First-principles data

HSE06 run on PbHf3O8 (Immm) finished: net magnetic moment μ = 0.00 Bohr magnetons per atom
r²SCAN+rVV10 run on Li2BaGeTe4 (I-42m) finished: net magnetic moment μ = 0.00 Bohr magnetons per atom
r2SCAN run on Mg2Cu6Si3 (Ibam) finished: net magnetic moment μ = 0.00 Bohr magnetons per atom
r2SCAN run on BaSrSbI (R3m) finished: net magnetic moment μ = 0.00 Bohr magnetons per atom